Relaxed structures from a DFT study of these cases:
- N on Si's site with added H near the interface of Si4O5N2 on Si(001)
- N on Si's site near the interface of Si4O5N2 on Si(001)

They can include metastable forms and reference structures, such as a clean host or a free molecule. Learned potentials proposed many of the starting structures, and made any amorphous part.

A periodic cell (H7N23O54Si153), relaxed in r2SCAN:
237
Lattice="11.5491 0 0 0 11.5491 0 -0.5436 -0.5228 28.8671" pbc="T T T"
O 10.912 7.296 0.119
O 3.314 11.342 0.324
O 0.409 11.372 0.306
Si 9.307 3.852 0.55
Si 10.313 11.429 0.505
O 5.166 6.047 0.596
Si 4.956 11.268 0.626
Si 2.202 3.585 0.66
Si 4.588 7.557 0.656
Si 5.194 3.304 0.821
Si 9.477 7.461 0.977
Si 2.289 7.614 1.025
Si 1.859 11.375 1.129
Si 9.574 1.807 1.812
O 5.569 8.098 1.839
Si 5.486 5.254 2.039
Si 1.813 5.55 2.035
Si 9.567 9.589 1.962
Si 5.495 1.48 2.135
Si 1.857 1.852 2.244
Si 9.398 5.532 2.21
Si 5.548 9.687 2.295
Si 1.837 9.45 2.394
Si 7.594 1.746 3.272
Si 11.367 1.883 3.418
Si 7.411 5.624 3.414
Si 11.416 5.582 3.428
Si 7.63 9.677 3.402
Si 3.672 5.581 3.521
Si 11.353 9.478 3.523
Si 3.716 1.748 3.648
Si 3.709 9.595 3.759
Si 7.515 3.678 4.746
Si 7.514 7.629 4.712
Si 11.376 -0.075 4.797
Si 7.593 -0.038 4.838
Si 11.371 7.52 4.818
Si 3.725 3.71 4.941
Si 11.396 3.729 4.867
Si 3.719 7.537 4.889
Si 3.664 -0.073 5.081
Si 9.425 7.558 6.143
Si 9.491 -0.074 6.212
Si 5.675 3.705 6.249
Si 9.434 3.733 6.175
Si 1.75 7.559 6.197
Si 5.661 7.582 6.204
Si 1.681 -0.083 6.275
Si 5.677 -0.082 6.271
Si 1.762 3.712 6.253
Si 1.722 9.498 7.549
Si 9.465 9.501 7.52
Si 1.739 1.816 7.641
Si 9.473 1.832 7.59
Si 1.762 5.66 7.598
Si 5.673 5.663 7.589
Si 9.44 5.662 7.555
Si 5.641 9.503 7.584
Si 5.66 1.816 7.659
Si 3.711 5.677 8.945
Si 11.37 5.672 8.948
Si 3.659 9.526 8.89
Si 7.574 9.503 8.936
Si 11.372 9.51 8.922
Si 3.688 1.823 8.968
Si 7.591 1.796 9.012
Si 11.374 1.822 8.987
Si 7.569 5.669 8.983
Si -0.155 -0.131 10.321
Si 3.695 -0.126 10.284
Si -0.179 3.745 10.324
Si 7.555 3.742 10.338
Si 3.655 3.755 10.334
Si -0.152 7.62 10.308
Si 3.671 7.634 10.292
Si 7.59 7.61 10.336
Si 7.601 -0.163 10.358
Si 5.618 -0.145 11.645
Si 5.615 7.685 11.622
Si 1.79 -0.086 11.664
Si 5.603 3.728 11.656
Si 9.472 3.71 11.702
Si 1.712 3.773 11.727
Si 1.755 7.625 11.707
Si 9.524 7.628 11.72
Si 9.53 -0.194 11.764
Si 5.507 5.735 12.879
Si 5.571 1.764 12.991
Si 9.543 5.67 12.996
Si 1.738 1.817 13.063
Si 9.448 1.77 13.055
Si 1.654 5.71 13.118
Si 1.89 9.574 13.056
Si 5.716 9.551 13.103
Si 9.647 9.457 13.242
Si 7.494 5.783 14.059
Si 3.65 5.679 14.336
Si 7.477 1.724 14.362
Si -0.204 1.78 14.426
Si 3.689 1.847 14.397
Si 3.8 9.498 14.469
Si 7.647 9.621 14.537
Si -0.262 5.544 14.619
Si 0.135 9.482 14.608
Si 7.285 3.849 15.276
Si 7.506 7.548 15.619
Si 3.53 3.789 15.746
Si -0.142 -0.107 15.813
Si 3.747 -0.07 15.756
Si 3.487 7.531 15.794
Si -0.23 3.556 15.937
N 11.124 6.803 15.913
Si 7.636 -0.007 16.051
Si 1.016 7.823 16.239
Si 9.543 6.889 16.634
Si 9.034 3.757 16.715
Si 5.549 4.426 16.769
Si 5.627 6.793 16.942
Si 1.793 0.254 17.008
H 1.884 1.739 17.079
Si 1.715 4.466 17.143
Si 5.568 -0.02 17.256
N 9.141 5.362 17.393
Si 9.691 -0.046 17.45
O 8.252 2.693 17.767
O 0.973 8.232 17.885
O 5.328 10.105 18.108
O 6.008 3.947 18.32
H 10.941 7.732 18.293
N 5.615 1.322 18.429
N 9.92 7.552 18.377
O 9.533 10.144 18.369
O 2.061 3.575 18.533
O 6.163 6.928 18.506
O 10.193 1.067 18.573
Si 6.847 2.583 18.593
Si 9.621 5.853 18.91
O 3.264 8.671 19.232
Si 1.814 -0.033 19.32
O 11.019 5.252 19.418
Si 1.646 8.447 19.381
Si 9.359 8.925 19.398
Si 4.347 9.894 19.401
N 3.527 -0.141 19.596
Si 4.514 1.271 19.796
Si 7.055 7.016 19.848
N 7.768 8.614 19.898
N 1.016 1.464 19.977
Si 1.93 3.005 20.021
N 1.116 10.013 19.975
Si 10.844 1.297 20.057
O 7.35 2.318 20.105
N 8.43 5.916 20.085
O 1.207 7.098 20.28
N 3.471 2.472 20.603
O 7.488 -0.349 20.701
Si 0.402 5.67 20.691
O 10.348 9.003 20.718
O 5.336 9.561 20.651
O 10.555 -0.027 20.945
O 10.131 2.492 20.895
O 1.331 4.316 20.916
H 6.109 6.828 20.943
Si 6.934 9.696 20.948
Si 7.021 1.143 21.198
Si -0.118 10.185 21.157
N 5.348 1.08 21.348
Si 8.995 5.645 21.7
N 10.744 5.897 21.954
H 2.9 0.459 22.106
Si 3.869 1.557 22.084
Si 9.222 2.658 22.248
O 8.605 4.152 22.183
O 7.994 1.597 22.41
O 8.073 6.698 22.51
O 7.248 9.24 22.483
O 0.564 10.332 22.631
O 5.613 7.424 23.348
Si 7.195 7.819 23.27
O 3.94 2.027 23.645
O 10.121 2.471 23.568
H 1.261 4.765 23.682
Si 10.957 6.188 23.658
O 10.791 7.773 24.013
Si 1.006 10.883 24.129
H 7.043 4.412 24.293
N 0.849 5.482 24.265
O 3.216 8.104 24.325
O 2.504 -0.071 24.378
O 9.632 5.565 24.389
O 0.03 0.55 24.538
Si 4.694 7.522 24.68
Si 3.575 1.034 24.922
Si 10.486 1.671 24.921
N 7.822 7.776 24.867
N 7.096 4.975 25.131
N 0.871 9.49 25.108
Si 8.375 6.107 25.27
Si 10.896 8.762 25.307
O 4.911 0.268 25.42
O 4.588 6.038 25.365
O 9.781 9.922 25.415
Si 2.188 8.509 25.537
O 9.222 0.929 25.611
N 5.371 8.634 25.806
Si 1.34 5.551 25.928
O 11.051 2.764 25.958
Si 7.054 8.848 26.004
N 7.273 10.57 26.012
O 3.03 1.951 26.139
Si 5.728 5.155 26.149
O 1.805 7.075 26.195
Si 8.903 11.022 26.244
O 2.466 4.466 26.354
Si 5.933 -0.068 26.653
O 10.881 7.904 26.67
O 2.952 9.38 26.653
N 5.095 3.685 26.779
N 8.864 6.166 26.895
Si 3.398 3.3 27.002
N -0.005 5.251 26.968
Si 4.452 9.114 27.167
O 6.488 1.314 27.295
Si -0.391 3.611 27.327
O 6.294 6.044 27.395
Si 10.453 6.508 27.385
O 7.464 8.388 27.513
O 9.236 11.006 27.834
Si 6.074 2.769 27.923
Si 7.631 6.804 27.917
N 5.101 10.549 27.877
O 0.715 2.854 28.216
O 4.388 7.899 28.214
O 9.867 3.587 28.264
O 7.423 3.465 28.482
H 1.213 7.328 28.539
N 3.189 3.017 28.721

A periodic cell (H7N23O54Si153), relaxed in r2SCAN:
237
Lattice="11.5491 0 0 0 11.5491 0 -0.5436 -0.5228 28.8671" pbc="T T T"
O 10.901 7.291 0.124
O 3.302 11.338 0.334
O 0.398 11.369 0.317
Si 10.301 11.423 0.512
Si 9.295 3.846 0.553
O 5.153 6.043 0.605
Si 4.945 11.263 0.632
Si 2.191 3.583 0.671
Si 4.575 7.553 0.663
Si 5.181 3.3 0.827
Si 9.466 7.455 0.98
Si 2.276 7.61 1.031
Si 1.848 11.372 1.137
Si 9.563 1.802 1.818
O 5.554 8.092 1.851
Si 5.475 5.249 2.046
Si 1.802 5.548 2.044
Si 9.557 9.583 1.968
Si 5.483 1.476 2.142
Si 9.389 5.528 2.215
Si 1.846 1.848 2.253
Si 5.537 9.682 2.301
Si 1.827 9.446 2.401
Si 7.583 1.742 3.276
Si 11.356 1.879 3.424
Si 7.402 5.62 3.417
Si 11.405 5.579 3.435
Si 7.62 9.672 3.406
Si 3.662 5.579 3.528
Si 11.342 9.473 3.529
Si 3.707 1.744 3.655
Si 3.699 9.591 3.766
Si 7.505 3.675 4.75
Si 7.505 7.625 4.715
Si 11.365 -0.079 4.802
Si 7.583 -0.042 4.841
Si 11.36 7.516 4.825
Si 3.715 3.706 4.946
Si 11.385 3.725 4.873
Si 3.709 7.534 4.896
Si 3.654 -0.076 5.087
Si 9.413 7.555 6.149
Si 9.48 -0.078 6.216
Si 9.422 3.729 6.18
Si 1.74 7.555 6.202
Si 5.653 7.58 6.208
Si 1.671 -0.087 6.279
Si 5.668 -0.086 6.274
Si 1.752 3.709 6.258
Si 5.665 3.703 6.253
Si 9.453 9.499 7.526
Si 1.729 1.812 7.643
Si 9.461 1.828 7.593
Si 1.751 5.656 7.602
Si 5.664 5.661 7.593
Si 9.429 5.659 7.56
Si 1.713 9.495 7.554
Si 5.634 9.5 7.588
Si 5.651 1.813 7.659
Si 3.701 5.675 8.948
Si 3.652 9.521 8.892
Si 7.564 9.502 8.945
Si 11.362 9.507 8.925
Si 3.679 1.82 8.967
Si 7.579 1.794 9.015
Si 11.363 1.819 8.987
Si 7.559 5.667 8.988
Si 11.36 5.67 8.951
Si -0.166 -0.132 10.322
Si 3.691 -0.129 10.282
Si -0.19 3.74 10.324
Si 7.546 3.739 10.34
Si 3.649 3.751 10.331
Si -0.164 7.619 10.311
Si 3.662 7.631 10.296
Si 7.578 7.607 10.342
Si 7.589 -0.161 10.368
Si 5.604 7.683 11.629
Si 5.605 -0.15 11.655
Si 1.785 -0.092 11.655
Si 5.594 3.725 11.657
Si 9.463 3.709 11.704
Si 1.705 3.773 11.719
Si 1.743 7.625 11.708
Si 9.513 7.626 11.725
Si 9.522 -0.194 11.768
Si 5.506 5.729 12.882
Si 1.738 1.815 13.048
Si 5.571 1.765 12.998
Si 9.527 5.667 12.999
Si 9.432 1.77 13.058
Si 1.639 5.706 13.112
Si 5.71 9.546 13.114
Si 1.879 9.576 13.056
Si 9.623 9.459 13.246
Si 7.485 5.791 14.069
Si 3.636 5.703 14.324
Si 7.468 1.714 14.38
Si -0.199 1.756 14.405
Si 3.678 1.826 14.395
Si 3.788 9.503 14.469
Si -0.273 5.572 14.618
Si 0.113 9.514 14.595
Si 7.634 9.611 14.556
Si 7.289 3.847 15.273
Si 7.564 7.536 15.636
Si 3.606 3.79 15.711
Si -0.166 -0.098 15.828
Si 3.736 -0.077 15.776
Si 3.493 7.545 15.792
Si 11.235 3.539 15.882
N 11.151 6.798 15.917
Si 7.622 -0.015 16.072
Si 0.966 7.9 16.238
Si 9.594 6.926 16.734
Si 9.002 3.767 16.751
Si 5.585 4.453 16.789
Si 5.665 6.826 16.947
Si 1.774 0.233 17.021
H 1.859 1.723 17.037
Si 1.693 4.09 17.063
Si 5.553 -0.025 17.284
H 1.611 5.565 17.267
N 9.164 5.343 17.395
Si 9.672 -0.052 17.479
O 8.227 2.682 17.779
O 1.027 8.287 17.846
O 5.297 10.101 18.121
O 5.998 3.947 18.333
N 9.796 7.533 18.365
O 9.52 10.153 18.383
N 5.595 1.322 18.45
O 6.167 6.941 18.514
O 10.187 1.077 18.582
Si 6.83 2.58 18.619
O 2.058 3.517 18.551
Si 9.6 5.911 18.918
Si 1.796 -0.04 19.348
O 3.244 8.671 19.273
O 10.986 5.239 19.419
Si 1.609 8.448 19.366
Si 9.385 8.863 19.353
Si 4.331 9.884 19.433
N 3.51 -0.143 19.614
Si 4.497 1.265 19.823
Si 7.07 7.041 19.86
N 7.777 8.631 19.923
N 0.993 1.454 20
N 1.091 10.018 19.975
Si 10.817 1.286 20.08
O 7.329 2.322 20.13
Si 1.904 2.984 20.064
N 8.401 5.894 20.104
O 1.195 7.087 20.256
N 3.45 2.467 20.63
O 7.479 -0.336 20.727
Si 0.37 5.674 20.675
O 10.343 8.982 20.716
O 5.338 9.578 20.67
O 10.109 2.483 20.915
O 1.311 4.316 20.906
H 6.104 6.859 20.942
O 10.53 -0.036 20.961
Si 6.945 9.699 20.964
Si 7.007 1.145 21.226
Si -0.149 10.165 21.158
N 5.332 1.084 21.372
Si 8.975 5.638 21.704
N 10.729 5.891 21.958
H 2.888 0.452 22.127
Si 3.853 1.552 22.11
O 8.593 4.15 22.216
Si 9.207 2.658 22.272
O 7.972 1.604 22.441
O 8.067 6.691 22.534
O 7.239 9.247 22.509
O 0.549 10.323 22.632
Si 7.187 7.819 23.278
O 5.604 7.42 23.359
O 10.115 2.463 23.584
O 3.919 2.025 23.668
H 1.294 4.813 23.668
Si 10.943 6.184 23.658
O 10.77 7.771 24.012
Si 0.991 10.869 24.128
H 7.031 4.412 24.298
N 0.837 5.484 24.273
O 3.204 8.096 24.336
O 2.489 -0.081 24.39
O 9.63 5.56 24.411
O 0.017 0.536 24.547
Si 4.683 7.517 24.687
Si 3.555 1.024 24.939
Si 10.479 1.659 24.932
N 7.809 7.77 24.88
N 7.086 4.967 25.141
N 0.858 9.478 25.112
Si 8.365 6.103 25.276
Si 10.882 8.753 25.308
O 4.895 0.261 25.432
O 4.576 6.033 25.374
O 9.769 9.915 25.426
Si 2.174 8.5 25.547
O 9.213 0.924 25.625
N 5.357 8.629 25.815
Si 1.327 5.546 25.934
O 11.05 2.748 25.971
Si 7.041 8.842 26.013
N 7.261 10.565 26.023
O 3.015 1.938 26.16
Si 5.717 5.15 26.155
O 1.799 7.068 26.213
Si 8.892 11.015 26.252
O 2.452 4.458 26.36
Si 5.921 -0.074 26.662
O 10.868 7.894 26.671
O 2.937 9.375 26.663
N 5.081 3.679 26.786
N 8.848 6.159 26.905
Si 3.385 3.294 27.01
N -0.018 5.244 26.974
Si 4.438 9.11 27.174
O 6.476 1.308 27.305
Si -0.402 3.604 27.333
O 6.279 6.036 27.406
Si 10.439 6.501 27.388
O 7.447 8.383 27.526
O 9.222 10.998 27.845
Si 6.061 2.764 27.928
Si 7.616 6.798 27.923
N 5.088 10.545 27.886
O 0.698 2.851 28.234
O 4.377 7.899 28.226
O 9.851 3.579 28.265
O 7.407 3.46 28.494
H 1.199 7.324 28.546
N 3.176 3.015 28.731

A periodic cell (H7N23O54Si153, charge +2), relaxed in HSE06:
237
Lattice="11.5491 0 0 0 11.5491 0 -0.5436 -0.5228 28.8671" pbc="T T T"
O 10.915 7.287 0.122
O 3.31 11.334 0.342
O 0.405 11.37 0.331
Si 10.313 11.427 0.521
Si 9.309 3.84 0.555
O 5.171 6.052 0.616
Si 4.95 11.264 0.63
Si 2.204 3.587 0.67
Si 4.59 7.559 0.678
Si 5.184 3.309 0.826
Si 9.483 7.455 0.974
Si 2.292 7.606 1.049
Si 1.858 11.371 1.142
Si 9.579 1.803 1.828
O 5.566 8.099 1.864
Si 5.483 5.253 2.05
Si 9.571 9.583 1.968
Si 5.491 1.479 2.138
Si 1.819 5.543 2.054
Si 9.401 5.527 2.211
Si 1.862 1.849 2.252
Si 5.547 9.688 2.304
Si 1.837 9.447 2.407
Si 7.594 1.74 3.272
Si 11.372 1.879 3.425
Si 7.414 5.618 3.416
Si 11.416 5.576 3.433
Si 7.634 9.672 3.402
Si 3.674 5.58 3.532
Si 11.352 9.472 3.531
Si 3.721 1.744 3.654
Si 3.711 9.594 3.767
Si 7.516 3.671 4.744
Si 7.517 7.625 4.707
Si 11.377 -0.079 4.799
Si 7.595 -0.043 4.836
Si 11.372 7.513 4.819
Si 3.73 3.705 4.944
Si 11.396 3.725 4.872
Si 3.721 7.535 4.892
Si 3.667 -0.075 5.088
Si 9.424 7.552 6.138
Si 9.491 -0.081 6.21
Si 5.68 3.7 6.248
Si 9.432 3.727 6.173
Si 1.752 7.553 6.193
Si 5.666 7.577 6.199
Si 1.681 -0.089 6.273
Si 5.683 -0.09 6.27
Si 1.765 3.708 6.251
Si 9.438 5.658 7.548
Si 1.725 9.491 7.543
Si 9.464 9.493 7.513
Si 1.74 1.81 7.633
Si 9.47 1.825 7.584
Si 1.764 5.655 7.591
Si 5.677 5.66 7.582
Si 5.648 9.494 7.579
Si 5.666 1.809 7.652
Si 3.714 5.674 8.933
Si 11.37 5.669 8.934
Si 3.663 9.515 8.877
Si 7.577 9.489 8.934
Si 11.373 9.503 8.909
Si 3.692 1.816 8.953
Si 7.592 1.789 9.01
Si 11.373 1.816 8.973
Si 7.57 5.666 8.977
Si 7.601 -0.176 10.349
Si -0.157 -0.138 10.302
Si 3.705 -0.135 10.264
Si -0.181 3.741 10.302
Si 3.664 3.749 10.312
Si 7.558 3.74 10.327
Si -0.155 7.616 10.295
Si 3.673 7.627 10.283
Si 7.587 7.599 10.341
Si 5.619 -0.168 11.634
Si 1.795 -0.099 11.63
Si 5.605 3.722 11.64
Si 5.606 7.676 11.624
Si 9.532 -0.208 11.745
Si 9.478 3.711 11.685
Si 1.716 3.773 11.689
Si 1.75 7.624 11.689
Si 9.53 7.619 11.716
Si 5.507 5.718 12.875
Si 1.751 1.816 13.01
Si 5.602 1.752 12.96
Si 9.427 1.762 13.017
Si 9.545 5.661 12.995
Si 1.889 9.573 13.036
Si 1.65 5.701 13.086
Si 5.717 9.54 13.107
Si 9.631 9.452 13.233
Si 7.495 5.792 14.046
Si -0.197 1.743 14.343
Si 3.702 1.818 14.334
Si 3.628 5.702 14.319
Si 7.483 1.715 14.361
Si 3.785 9.5 14.457
Si 7.646 9.622 14.542
Si -0.238 5.564 14.606
Si 0.131 9.511 14.579
Si 7.286 3.854 15.248
Si 7.543 7.541 15.607
Si 3.759 -0.057 15.748
Si 3.662 3.766 15.677
Si -0.183 -0.089 15.801
Si 11.179 3.52 15.83
Si 3.512 7.537 15.791
N 11.188 6.765 15.951
Si 7.625 -0.004 16.051
Si 1 7.895 16.217
Si 9.579 6.875 16.643
Si 8.972 3.769 16.744
Si 5.606 4.453 16.791
Si 5.672 6.819 16.949
Si 1.772 0.159 16.981
H 1.85 1.767 16.959
Si 1.717 3.409 16.953
Si 5.564 -0.003 17.27
N 9.17 5.356 17.409
Si 9.662 -0.035 17.46
O 8.23 2.685 17.769
O 0.999 8.244 17.872
O 5.316 10.124 18.102
O 6.016 3.954 18.328
H 10.943 7.74 18.302
N 5.594 1.342 18.426
N 9.925 7.562 18.365
O 9.525 10.148 18.354
O 1.984 3.642 18.53
O 6.203 6.936 18.502
O 10.194 1.079 18.563
Si 6.835 2.58 18.613
Si 9.633 5.87 18.932
O 3.268 8.694 19.22
Si 1.818 -0.009 19.347
O 11.05 5.294 19.406
Si 1.657 8.467 19.382
Si 9.357 8.938 19.399
Si 4.352 9.911 19.407
N 3.524 -0.121 19.576
Si 4.511 1.288 19.806
N 1.009 1.492 19.934
Si 7.072 7.031 19.869
N 7.773 8.632 19.906
N 1.12 10.04 19.954
Si 10.828 1.304 20.058
O 7.343 2.313 20.109
Si 1.917 3.025 20.052
N 8.445 5.933 20.096
O 1.225 7.12 20.267
N 3.461 2.491 20.585
O 5.338 9.581 20.646
O 7.474 -0.336 20.723
Si 0.404 5.704 20.704
O 10.372 9.013 20.691
O 10.569 -0.025 20.926
O 10.129 2.486 20.906
O 1.338 4.341 20.901
H 6.096 6.841 20.937
Si 6.934 9.705 20.97
Si 7.013 1.154 21.219
Si -0.107 10.192 21.162
N 5.335 1.107 21.342
Si 9.003 5.664 21.727
N 10.755 5.923 21.956
H 2.877 0.491 22.082
Si 3.86 1.576 22.096
O 8.623 4.16 22.171
Si 9.223 2.666 22.271
O 7.982 1.619 22.419
O 8.057 6.722 22.487
O 7.237 9.244 22.492
O 0.584 10.342 22.616
O 5.604 7.431 23.349
Si 7.181 7.823 23.286
O 3.945 2.033 23.645
O 10.118 2.463 23.581
H 1.192 4.704 23.722
Si 10.96 6.202 23.676
O 10.8 7.779 24.03
Si 1.012 10.887 24.135
H 7.051 4.394 24.314
N 0.842 5.478 24.27
O 9.608 5.581 24.349
O 3.22 8.099 24.33
O 2.503 -0.049 24.357
O 0.023 0.544 24.523
Si 4.695 7.518 24.692
Si 3.579 1.038 24.931
Si 10.486 1.659 24.939
N 7.813 7.777 24.87
N 7.099 4.976 25.136
N 0.879 9.491 25.101
Si 8.371 6.111 25.272
Si 10.905 8.765 25.329
O 4.907 0.262 25.419
O 4.6 6.036 25.369
O 9.783 9.913 25.445
Si 2.192 8.501 25.539
O 9.226 0.915 25.62
N 5.368 8.629 25.818
Si 1.338 5.545 25.935
O 11.055 2.75 25.969
Si 7.049 8.848 26.017
N 7.27 10.567 26.027
O 3.039 1.96 26.137
Si 5.735 5.155 26.159
O 1.799 7.069 26.186
Si 8.901 11.015 26.267
O 2.466 4.463 26.352
Si 5.924 -0.073 26.66
O 10.902 7.9 26.681
O 2.95 9.365 26.658
N 5.098 3.688 26.789
N 8.876 6.175 26.886
Si 3.402 3.306 27.008
N -0.007 5.241 26.97
Si 4.448 9.107 27.18
O 6.467 1.311 27.299
Si -0.395 3.604 27.337
O 6.309 6.038 27.402
Si 10.463 6.506 27.39
O 7.468 8.383 27.517
Si 6.068 2.764 27.932
Si 7.643 6.802 27.914
N 5.091 10.546 27.883
O 9.232 11.008 27.855
O 0.704 2.86 28.24
O 4.385 7.907 28.241
O 9.856 3.577 28.261
O 7.416 3.438 28.508
H 1.219 7.306 28.561
N 3.185 3.023 28.724

A periodic cell (H7N23O54Si153, charge +1, net moment 1 μB), relaxed in HSE06:
237
Lattice="11.5491 0 0 0 11.5491 0 -0.5436 -0.5228 28.8671" pbc="T T T"
O 10.897 7.278 0.143
O 0.376 11.341 0.323
O 3.287 11.305 0.335
Si 10.284 11.411 0.51
Si 9.287 3.828 0.575
O 5.151 6.02 0.614
Si 4.927 11.235 0.624
Si 2.19 3.558 0.657
Si 4.568 7.527 0.669
Si 5.175 3.285 0.823
Si 9.457 7.433 0.982
Si 2.266 7.57 1.035
Si 1.831 11.338 1.131
Si 9.549 1.778 1.828
O 5.538 8.065 1.86
Si 1.785 5.509 2.045
Si 9.536 9.562 1.962
Si 5.463 1.45 2.13
Si 5.455 5.226 2.053
Si 1.83 1.818 2.237
Si 9.358 5.508 2.229
Si 5.514 9.655 2.299
Si 1.801 9.409 2.39
Si 7.561 1.704 3.27
Si 11.342 1.844 3.421
Si 11.384 5.541 3.434
Si 7.374 5.584 3.434
Si 7.6 9.635 3.396
Si 3.635 5.542 3.526
Si 11.318 9.437 3.52
Si 3.684 1.707 3.64
Si 3.67 9.552 3.752
Si 7.475 7.593 4.714
Si 7.56 -0.084 4.828
Si 7.471 3.625 4.752
Si 11.334 7.479 4.817
Si 11.342 11.43 4.791
Si 3.683 3.664 4.934
Si 11.357 3.685 4.87
Si 3.678 7.497 4.886
Si 3.623 11.432 5.067
Si 9.385 7.51 6.139
Si 5.621 3.64 6.248
Si 1.723 3.663 6.25
Si 9.391 3.678 6.175
Si 1.712 7.515 6.193
Si 5.618 7.532 6.197
Si 5.638 11.4 6.241
Si 9.454 11.422 6.202
Si 1.644 11.416 6.264
Si 9.393 5.611 7.547
Si 1.683 9.453 7.543
Si 9.421 9.451 7.514
Si 5.599 1.728 7.633
Si 1.696 1.759 7.628
Si 9.427 1.77 7.584
Si 1.719 5.611 7.586
Si 5.622 5.606 7.571
Si 5.593 9.452 7.57
Si 3.666 5.615 8.93
Si 11.326 5.617 8.931
Si 7.52 9.446 8.921
Si 3.617 9.468 8.884
Si 11.33 9.46 8.911
Si 3.637 1.714 8.958
Si 7.522 1.726 8.976
Si 11.334 1.754 8.972
Si 7.511 5.61 8.963
Si 3.655 3.66 10.273
Si 7.497 3.668 10.292
Si 11.342 3.68 10.292
Si 7.509 7.55 10.314
Si 3.619 7.577 10.276
Si 11.342 7.567 10.287
Si 3.604 11.33 10.325
Si 7.521 11.333 10.334
Si 11.341 11.357 10.322
Si 5.551 -0.184 11.644
Si 1.728 3.637 11.634
Si 9.421 3.629 11.629
Si 5.569 3.691 11.641
Si 5.542 7.647 11.625
Si 1.701 7.538 11.682
Si 9.447 7.575 11.667
Si 1.688 11.296 11.741
Si 9.449 11.317 11.72
Si 9.471 5.586 12.887
Si 5.486 5.696 12.885
Si 1.718 1.723 13.035
Si 5.575 1.739 12.981
Si 9.401 1.721 13.025
Si 1.699 5.562 12.975
Si 5.585 9.527 13.104
Si 1.679 9.376 13.194
Si 9.444 9.424 13.168
Si 7.487 5.812 14.04
Si -0.223 5.299 14.271
Si 3.605 5.682 14.328
Si -0.225 1.617 14.373
Si 3.679 1.783 14.361
Si 7.466 1.754 14.381
Si 3.674 9.482 14.492
Si 7.509 9.651 14.519
Si -0.248 9.216 14.667
Si 7.315 3.901 15.282
Si 7.595 7.583 15.583
Si 3.676 3.748 15.689
Si -0.22 -0.262 15.82
Si 3.739 -0.075 15.801
Si 11.19 3.479 15.771
Si 3.546 7.531 15.82
N 11.246 7.855 15.853
Si 7.614 0.032 16.048
Si 9.07 3.969 16.72
Si 9.718 7.268 16.665
Si 1.217 7.411 16.701
Si 5.618 4.486 16.807
H 1.726 1.735 16.943
Si 1.71 3.417 16.935
Si 5.735 6.855 16.93
Si 1.737 0.114 17.016
H 1.033 5.968 17.046
N 9.473 5.571 17.247
Si 5.585 0.032 17.304
Si 9.672 0.031 17.486
O 8.327 2.937 17.819
O 1.25 8.278 18.081
O 5.369 10.181 18.181
N 9.843 7.73 18.347
N 5.656 1.421 18.411
O 6.021 4.016 18.357
O 10.245 1.187 18.533
O 1.985 3.649 18.511
O 6.277 7.019 18.469
O 9.449 10.312 18.462
Si 6.914 2.679 18.61
Si 9.738 6.095 18.847
Si 1.857 0.03 19.397
O 11.127 5.48 19.401
Si 9.403 8.995 19.394
O 3.384 8.748 19.464
Si 4.426 9.995 19.511
N 3.574 -0.035 19.579
Si 1.769 8.513 19.593
Si 4.559 1.381 19.789
Si 7.151 7.101 19.84
Si 10.862 1.373 20.044
N 1.045 1.539 19.952
N 8.517 5.978 20.022
N 7.815 8.701 19.973
O 7.423 2.337 20.091
Si 1.936 3.073 20.05
N 1.199 10.103 20.079
O 1.338 7.176 20.486
N 3.49 2.562 20.584
Si 0.446 5.775 20.737
O 10.393 9.086 20.724
O 7.553 -0.278 20.812
O 5.408 9.723 20.759
O 10.595 0.05 20.913
O 10.171 2.55 20.907
O 1.353 4.381 20.898
H 6.16 6.852 20.887
Si 7.011 9.763 21.042
Si 7.061 1.214 21.227
Si -0.108 10.258 21.192
N 5.381 1.203 21.327
Si 9.036 5.7 21.653
N 10.771 5.941 21.971
H 2.927 0.53 22.068
Si 3.897 1.628 22.08
O 8.65 4.212 22.154
Si 9.259 2.725 22.264
O 8 1.707 22.44
O 8.096 6.74 22.466
O 7.288 9.277 22.567
O 0.518 10.404 22.678
O 5.632 7.429 23.344
Si 7.216 7.821 23.281
O 3.966 2.048 23.647
O 10.151 2.483 23.577
H 1.211 4.712 23.721
Si 10.956 6.193 23.683
O 10.808 7.768 24.064
Si 0.995 10.914 24.174
H 7.061 4.387 24.311
N 0.838 5.464 24.283
O 3.227 8.088 24.325
O 2.499 -0.034 24.352
O 9.623 5.566 24.382
O 0.035 0.576 24.619
Si 4.707 7.507 24.674
Si 3.581 1.046 24.918
Si 10.462 1.681 24.948
N 7.823 7.753 24.881
N 7.108 4.954 25.144
N 0.881 9.499 25.122
Si 8.378 6.095 25.281
Si 10.909 8.766 25.347
O 4.896 0.254 25.422
O 4.608 6.021 25.35
O 9.784 9.916 25.45
Si 2.195 8.498 25.53
O 9.191 0.917 25.594
N 5.372 8.606 25.818
Si 1.331 5.544 25.942
O 10.974 2.782 25.997
Si 7.053 8.828 26.015
N 7.261 10.551 26.024
O 3.035 1.963 26.127
Si 5.736 5.141 26.151
O 1.791 7.072 26.183
Si 8.888 11.017 26.252
O 2.465 4.47 26.37
Si 5.912 -0.094 26.658
O 10.889 7.914 26.713
O 2.958 9.354 26.652
N 5.093 3.678 26.791
N 8.873 6.161 26.902
Si 3.396 3.3 27.007
N -0.006 5.251 26.992
Si 4.45 9.08 27.176
O 6.451 1.29 27.303
Si -0.412 3.62 27.36
O 6.299 6.023 27.401
Si 10.455 6.511 27.407
O 7.46 8.37 27.523
O 9.212 11.021 27.845
Si 6.062 2.748 27.927
Si 7.632 6.788 27.916
N 5.085 10.521 27.885
O 0.705 2.842 28.215
O 4.37 7.879 28.237
O 9.878 3.61 28.339
O 7.422 3.413 28.486
H 1.203 7.269 28.544
N 3.177 3 28.723
